{"compound": "KBe2BO3Cl2", "space_group": "R32", "method": "SevenNet-l3i5 (machine-learned potential)", "average volume per atom [Å3/atom]": 16.9}
{"compound": "Cu4P3S4", "space_group": "P-1", "system": "-2.4% biaxial strain in the (001) plane", "method": "DFT (PBEsol)", "average volume per atom [Å3/atom]": 17.1}